An O atom (bonded to 1 In and 2 Ga; 2.78 Å from the defect) at an O vacancy holding two H (charge +2; as one H on metal and a hydroxyl; the missing O was bonded to 2 Ga and 1 Zn; nearest metals Ga at 1.8 Å, Zn at 2.0 Å, Ga at 2.7 Å, Zn at 3.1 Å and Zn at 3.6 Å) in amorphous InGaZnO4 with a low mass density of 5.24 g cm⁻³ was studied in DFT-r2SCAN (remark: such values missed their lab check; a learned potential made the glass), where its quadrupole coupling C_Q of ¹⁷O equals 5.05 MHz and its field-gradient asymmetry η equals 0.39.